Relaxed structures from a DFT study of MoI adsorbed on Si-terminated Mo3Si(110) precovered with 11.8 Si per nm²

They can include metastable forms and reference structures, such as a clean host or a free molecule. Learned potentials proposed many of the starting structures, and made any amorphous part.

A slab (IMo49Si40), relaxed in rev-vdW-DF2 with the first 32 atoms held:
90
Lattice="11.9807 0 0 -3.9936 11.2955 0 0 0 25" pbc="T T F"
Si 5.99 0 6
Si 9.984 1.412 6
Si 1.997 2.824 6
Si 5.99 4.236 6
Si -1.997 5.648 6
Si 1.997 7.06 6
Si 5.99 8.472 6
Si -1.997 9.884 6
Mo 0.499 0.706 6.865
Mo 3.494 0.706 6.865
Mo -0.499 3.53 6.865
Mo 8.486 3.53 6.865
Mo 4.493 6.354 6.865
Mo 7.488 6.354 6.865
Mo 0.499 9.178 6.865
Mo 3.494 9.178 6.865
Mo 7.987 0.706 7.729
Mo 5.99 2.118 7.729
Mo 3.994 3.53 7.729
Mo 1.997 4.942 7.729
Mo 0 6.354 7.729
Mo -1.997 7.766 7.729
Mo 7.987 9.178 7.729
Mo 5.99 10.589 7.729
Mo 1.498 2.118 8.594
Mo 10.483 2.118 8.594
Mo 6.489 4.942 8.594
Mo 9.485 4.942 8.594
Mo 2.496 7.766 8.594
Mo 5.491 7.766 8.594
Mo -1.498 10.589 8.594
Mo 1.498 10.589 8.594
Si 3.984 1.408 9.449
Si 7.983 2.833 9.435
Si 0 4.226 9.432
Si -0.011 8.467 9.432
Si 3.984 9.87 9.435
Si 0.011 0.013 9.459
Si 4.002 5.657 9.459
Si 7.988 7.053 9.455
Mo 9.438 0.676 10.293
Mo 6.521 0.765 10.304
Mo 5.453 3.465 10.325
Mo 2.537 3.564 10.321
Mo 1.446 6.326 10.299
Mo -1.476 6.411 10.335
Mo -2.535 9.124 10.327
Mo 6.544 9.204 10.309
Mo 9.98 3.529 11.12
Mo 7.982 4.928 11.12
Mo 1.979 9.169 11.138
Mo -0.026 10.576 11.068
Mo 2.002 0.697 11.174
Mo 0.005 2.122 11.187
Mo 6.004 6.363 11.162
Mo 4.009 7.766 11.17
Mo 0.398 4.841 12.086
Mo 3.502 5.06 12.117
Mo 4.389 10.484 12.065
Mo 7.478 10.708 12.112
Mo 4.452 2.012 12.202
Mo 7.564 2.233 12.185
Mo -0.406 7.902 12.186
Mo 8.502 7.641 12.254
Si 6.015 0.01 12.648
Si 9.874 1.317 12.744
Si 5.859 4.214 12.736
Si -1.956 5.646 12.737
Si 1.92 6.968 12.742
Si 2.102 2.963 12.779
Si 6.127 8.613 12.778
Si -2.144 9.859 12.766
Si 3.51 8.756 13.645
Si 1.119 9.308 13.642
Si 2.938 0.715 13.735
Si 0.603 0.998 13.692
Si -0.522 3.13 13.688
Si 9.1 3.63 13.656
Si 7.017 6.29 13.688
Si 4.68 6.658 13.655
Si 7.752 0.424 14.293
Si 5.959 2.265 14.293
Si -0.012 6.225 14.257
Si 2.097 4.926 14.372
Si -1.995 7.635 14.403
Si 5.997 10.573 14.363
Si -0.929 9.772 14.867
Mo 5.003 0.098 14.957
Si 7.183 4.201 14.96
I 1.494 11.258 17.573

A slab (IMo49Si40), relaxed in rev-vdW-DF2 with the first 32 atoms held:
90
Lattice="11.9807 0 0 -3.9936 11.2955 0 0 0 25" pbc="T T F"
Si 5.99 0 6
Si 9.984 1.412 6
Si 1.997 2.824 6
Si 5.99 4.236 6
Si -1.997 5.648 6
Si 1.997 7.06 6
Si 5.99 8.472 6
Si -1.997 9.884 6
Mo 0.499 0.706 6.865
Mo 3.494 0.706 6.865
Mo -0.499 3.53 6.865
Mo 8.486 3.53 6.865
Mo 4.493 6.354 6.865
Mo 7.488 6.354 6.865
Mo 0.499 9.178 6.865
Mo 3.494 9.178 6.865
Mo 7.987 0.706 7.729
Mo 5.99 2.118 7.729
Mo 3.994 3.53 7.729
Mo 1.997 4.942 7.729
Mo 0 6.354 7.729
Mo -1.997 7.766 7.729
Mo 7.987 9.178 7.729
Mo 5.99 10.589 7.729
Mo 1.498 2.118 8.594
Mo 10.483 2.118 8.594
Mo 6.489 4.942 8.594
Mo 9.485 4.942 8.594
Mo 2.496 7.766 8.594
Mo 5.491 7.766 8.594
Mo -1.498 10.589 8.594
Mo 1.498 10.589 8.594
Si 0.008 0.018 9.445
Si 7.976 2.821 9.442
Si 0.006 4.222 9.429
Si 7.981 7.048 9.423
Si -0.007 8.479 9.443
Si 3.992 9.884 9.429
Si 3.985 1.397 9.469
Si 4.025 5.658 9.459
Mo 9.44 0.679 10.318
Mo 6.515 0.769 10.349
Mo 5.452 3.477 10.319
Mo 2.542 3.551 10.301
Mo 1.472 6.312 10.291
Mo -1.45 6.396 10.311
Mo -2.542 9.116 10.321
Mo 6.525 9.246 10.292
Mo 9.988 3.533 11.118
Mo 7.988 4.921 11.114
Mo 2.001 9.175 11.125
Mo 1.987 0.669 11.187
Mo 0.016 2.119 11.174
Mo 6.042 6.386 11.205
Mo 4.011 7.775 11.162
Mo -0.01 10.566 11.159
Mo 0.405 4.839 12.091
Mo 3.509 5.052 12.09
Mo 8.474 7.603 12.107
Mo 4.365 10.512 12.114
Mo 7.516 10.678 12.141
Mo 4.49 1.99 12.236
Mo 7.572 2.279 12.219
Mo -0.422 7.888 12.156
Si 9.92 1.343 12.734
Si 5.831 4.236 12.719
Si -1.956 5.65 12.72
Si 1.913 6.975 12.734
Si 6.061 8.617 12.705
Si 6.008 0.013 12.764
Si 2.125 2.946 12.769
Si -2.144 9.758 12.785
Si 4.605 6.644 13.631
Si 3.024 0.596 13.688
Si 0.684 1.041 13.676
Si -0.474 3.136 13.705
Si 9.15 3.634 13.681
Si 3.411 8.763 13.667
Si 1.042 9.297 13.664
Si 6.95 6.664 14.025
Si 7.902 0.682 14.309
Si 0.026 6.204 14.271
Si -1.982 7.573 14.332
Si 5.899 10.643 14.301
Si 5.903 2.055 14.402
Si 2.152 4.916 14.354
Mo 7.834 9.025 14.426
Si 7.092 4.186 14.727
Si -1.02 9.733 15.022
I -3.288 10.241 16.782

A slab (IMo49Si40), relaxed in rev-vdW-DF2 with the first 32 atoms held:
90
Lattice="11.9807 0 0 -3.9936 11.2955 0 0 0 25" pbc="T T F"
Si 5.99 0 6
Si 9.984 1.412 6
Si 1.997 2.824 6
Si 5.99 4.236 6
Si -1.997 5.648 6
Si 1.997 7.06 6
Si 5.99 8.472 6
Si -1.997 9.884 6
Mo 0.499 0.706 6.865
Mo 3.494 0.706 6.865
Mo -0.499 3.53 6.865
Mo 8.486 3.53 6.865
Mo 4.493 6.354 6.865
Mo 7.488 6.354 6.865
Mo 0.499 9.178 6.865
Mo 3.494 9.178 6.865
Mo 7.987 0.706 7.729
Mo 5.99 2.118 7.729
Mo 3.994 3.53 7.729
Mo 1.997 4.942 7.729
Mo 0 6.354 7.729
Mo -1.997 7.766 7.729
Mo 7.987 9.178 7.729
Mo 5.99 10.589 7.729
Mo 1.498 2.118 8.594
Mo 10.483 2.118 8.594
Mo 6.489 4.942 8.594
Mo 9.485 4.942 8.594
Mo 2.496 7.766 8.594
Mo 5.491 7.766 8.594
Mo -1.498 10.589 8.594
Mo 1.498 10.589 8.594
Si 3.986 1.395 9.416
Si 7.983 2.824 9.445
Si -0.005 4.233 9.435
Si 3.998 5.668 9.442
Si -0.013 8.472 9.445
Si 4 9.87 9.431
Si 0.028 0.008 9.458
Si 7.976 7.046 9.462
Mo 9.458 0.667 10.294
Mo 6.545 0.754 10.321
Mo 5.455 3.47 10.315
Mo 2.53 3.591 10.291
Mo 1.448 6.329 10.313
Mo -1.468 6.413 10.348
Mo -2.532 9.115 10.314
Mo 6.534 9.196 10.303
Mo 9.977 3.527 11.134
Mo 7.976 4.919 11.128
Mo 1.999 9.181 11.114
Mo -0.001 10.57 11.127
Mo 2.028 0.732 11.205
Mo 0.008 2.121 11.171
Mo 5.979 6.305 11.181
Mo 4.012 7.77 11.183
Mo 4.467 1.957 12.059
Mo 0.386 4.859 12.115
Mo 3.51 5.048 12.109
Mo 4.405 10.491 12.095
Mo 7.505 10.683 12.091
Mo 7.554 2.254 12.193
Mo 8.491 7.619 12.229
Mo -0.406 7.922 12.229
Si 9.897 1.317 12.746
Si 2.07 2.974 12.714
Si 1.939 7.001 12.73
Si -2.163 9.848 12.713
Si 2.048 11.294 12.713
Si 5.774 4.098 12.802
Si -1.966 5.651 12.756
Si 6.126 8.579 12.769
Si 0.602 0.967 13.653
Si -0.533 3.104 13.679
Si 9.096 3.633 13.678
Si 7.032 6.198 13.662
Si 4.692 6.674 13.679
Si 3.539 8.781 13.707
Si 1.182 9.278 13.683
Si 2.965 0.863 13.874
Si 8.01 0.536 14.305
Si 5.951 1.861 14.319
Si 2.026 5.042 14.299
Si -0.055 6.283 14.308
Si -2.066 7.666 14.409
Si 6.148 10.525 14.353
Mo 3.781 3.203 14.476
Si -0.88 9.785 14.729
Si 7.072 4.013 14.907
I 3.262 2.71 17.069

A slab (IMo49Si40), relaxed in rev-vdW-DF2 with the first 32 atoms held:
90
Lattice="11.9807 0 0 -3.9936 11.2955 0 0 0 25" pbc="T T F"
Si 5.99 0 6
Si 9.984 1.412 6
Si 1.997 2.824 6
Si 5.99 4.236 6
Si -1.997 5.648 6
Si 1.997 7.06 6
Si 5.99 8.472 6
Si -1.997 9.884 6
Mo 0.499 0.706 6.865
Mo 3.494 0.706 6.865
Mo -0.499 3.53 6.865
Mo 8.486 3.53 6.865
Mo 4.493 6.354 6.865
Mo 7.488 6.354 6.865
Mo 0.499 9.178 6.865
Mo 3.494 9.178 6.865
Mo 7.987 0.706 7.729
Mo 5.99 2.118 7.729
Mo 3.994 3.53 7.729
Mo 1.997 4.942 7.729
Mo 0 6.354 7.729
Mo -1.997 7.766 7.729
Mo 7.987 9.178 7.729
Mo 5.99 10.589 7.729
Mo 1.498 2.118 8.594
Mo 10.483 2.118 8.594
Mo 6.489 4.942 8.594
Mo 9.485 4.942 8.594
Mo 2.496 7.766 8.594
Mo 5.491 7.766 8.594
Mo -1.498 10.589 8.594
Mo 1.498 10.589 8.594
Si 7.985 2.826 9.439
Si -0.007 4.244 9.44
Si 3.995 5.667 9.412
Si -0.014 8.461 9.444
Si 4.002 9.873 9.413
Si 0.015 0.012 9.469
Si 3.991 1.404 9.454
Si 7.973 7.043 9.46
Mo 6.515 0.733 10.324
Mo 9.455 0.652 10.318
Mo 5.452 3.455 10.303
Mo 2.525 3.567 10.313
Mo 1.453 6.318 10.312
Mo -2.529 9.133 10.308
Mo 6.551 9.225 10.306
Mo -1.47 6.424 10.361
Mo 10.002 3.519 11.141
Mo 1.962 9.198 11.101
Mo -0.021 10.584 11.107
Mo 2 0.719 11.189
Mo 0.025 2.126 11.165
Mo 7.99 4.925 11.166
Mo 5.958 6.327 11.158
Mo 3.999 7.816 11.159
Mo 3.575 5.058 12.028
Mo 7.584 2.223 12.107
Mo 4.369 10.46 12.07
Mo 4.489 1.98 12.211
Mo 0.419 4.851 12.153
Mo 8.517 7.629 12.191
Mo 7.446 10.685 12.22
Mo -0.358 7.917 12.254
Si 5.939 4.136 12.708
Si 2.022 7.007 12.698
Si 6.129 8.495 12.686
Si -2.147 9.823 12.72
Si 9.898 1.335 12.771
Si 2.152 3 12.838
Si -1.95 5.639 12.768
Si 2.026 11.278 12.758
Si 7.087 6.258 13.603
Si 3.04 0.583 13.704
Si 0.686 1.054 13.663
Si -0.683 3.141 13.663
Si 8.794 3.762 13.689
Si 1.429 9.181 13.745
Si 3.88 8.562 13.845
Si 4.69 6.259 13.995
Si 7.983 0.608 14.24
Si 6.071 2.043 14.273
Si 2.02 5.114 14.274
Si -0.068 6.314 14.34
Si -2.115 7.63 14.399
Si 5.89 10.327 14.394
Mo 4.121 3.796 14.542
Si -0.735 9.594 14.683
Si 6.452 4.544 15.215
I 3.193 2.505 16.754

A slab (Mo48Si40), relaxed in rev-vdW-DF2 with the first 32 atoms held:
88
Lattice="11.9807 0 0 -3.9936 11.2955 0 0 0 25" pbc="T T F"
Si 5.99 0 6
Si 9.984 1.412 6
Si 1.997 2.824 6
Si 5.99 4.236 6
Si -1.997 5.648 6
Si 1.997 7.06 6
Si 5.99 8.472 6
Si -1.997 9.884 6
Mo 0.499 0.706 6.865
Mo 3.494 0.706 6.865
Mo -0.499 3.53 6.865
Mo 8.486 3.53 6.865
Mo 4.493 6.354 6.865
Mo 7.488 6.354 6.865
Mo 0.499 9.178 6.865
Mo 3.494 9.178 6.865
Mo 7.987 0.706 7.729
Mo 5.99 2.118 7.729
Mo 3.994 3.53 7.729
Mo 1.997 4.942 7.729
Mo 0 6.354 7.729
Mo -1.997 7.766 7.729
Mo 7.987 9.178 7.729
Mo 5.99 10.589 7.729
Mo 1.498 2.118 8.594
Mo 10.483 2.118 8.594
Mo 6.489 4.942 8.594
Mo 9.485 4.942 8.594
Mo 2.496 7.766 8.594
Mo 5.491 7.766 8.594
Mo -1.498 10.589 8.594
Mo 1.498 10.589 8.594
Si 0.004 0.005 9.449
Si 3.982 1.398 9.443
Si 7.979 2.823 9.438
Si -0.003 4.224 9.442
Si 7.979 7.048 9.449
Si 0.003 8.476 9.445
Si 3.995 9.873 9.425
Si 3.999 5.659 9.458
Mo 6.506 0.738 10.318
Mo 9.456 0.667 10.298
Mo 5.443 3.485 10.312
Mo 2.537 3.574 10.318
Mo 1.462 6.319 10.321
Mo -1.444 6.408 10.321
Mo -2.523 9.122 10.305
Mo 6.532 9.216 10.312
Mo 7.975 4.934 11.138
Mo 1.995 9.18 11.131
Mo -0.016 10.565 11.13
Mo 1.984 0.688 11.15
Mo 0.013 2.118 11.171
Mo 9.975 3.516 11.155
Mo 5.98 6.346 11.174
Mo 3.993 7.773 11.158
Mo 4.463 1.941 12.109
Mo 7.555 2.23 12.124
Mo 0.411 4.829 12.116
Mo 8.495 7.648 12.142
Mo 4.388 10.485 12.069
Mo 7.479 10.714 12.137
Mo 3.56 5.048 12.175
Mo -0.405 7.899 12.198
Si 2.112 2.907 12.735
Si -1.921 5.668 12.703
Si -2.17 9.824 12.742
Si 6.038 0.026 12.772
Si 9.87 1.329 12.762
Si 5.9 4.105 12.753
Si 1.942 6.958 12.759
Si 6.154 8.595 12.774
Si 3.034 0.619 13.645
Si 0.671 1.062 13.644
Si 8.697 3.881 13.649
Si 7.312 5.993 13.616
Si -0.763 3.171 13.659
Si 4.854 6.783 13.671
Si 3.523 8.781 13.69
Si 1.173 9.279 13.664
Si 7.947 0.702 14.247
Si 2.006 4.766 14.346
Si -0.036 6.248 14.31
Si -2.114 7.572 14.337
Si 5.863 2.087 14.361
Si 5.987 10.57 14.367
Si 4.527 4.676 14.747
Si -0.885 9.643 14.783
